{"compound": "zinc-blende GaAs", "space_group": "F-43m", "system": "Re on Ga's site, neutral", "method": "r2SCAN meta-GGA", "distance between Re and its 4 nearest As neighbours [Å]": 2.39, "stretching force constant between rhenium and each of its 4 nearest arsenic atoms [eV/Å²]": 11.0}